Simulation summary

Formula  Symmetry  Case  Theory  Result  experiment
AlBN2  R3m, No. 160  (11-20) face, film thickness 8.5 Å  vdW-DF-cx  ionization potential 5.08 eV  -
Ir2Co  C2/m, No. 12  (100) face, film thickness 14.0 Å  r2SCAN  electron work function 4.99 eV  -
CrZn6  I4/mmm, No. 139  Cd dopant on a Zn site (site 1 of 2), site fraction 1/24  PBEsol  lattice constant a 5.271 Å; unit-cell parameter c 7.484 Å; mean distance between the dopant and its 10 nearest neighbours 2.705 Å; relative change in volume per atom 1.773 %  -
Pt3GaO8  R-3m  Si substituting for Ga, 1 in 4  BEEF-vdW  DOS within ~0.4 eV of EF 0.550 states/eV per atom  -
Pt12InSn3  P4/mmm, No. 123  -  r²SCAN+rVV10  DOS within ~0.4 eV of EF 0.399 states/eV per atom  -
PbPoMnO6  P312  -  mBJ  maximum atom-resolved spin moment 2.523 μB  -
HfMn2P2  I4/mmm, No. 139  -  PBEsol  computed energy band gap 0.00 eV  -
Bi2Te3  R3m, No. 160  two-dimensional (2D) nanosheet, 1 layer thick  HISS  computed minimum direct band gap 1.891 eV  bulk Bi2Te3 (R-3m): smallest direct gap = 0.18 eV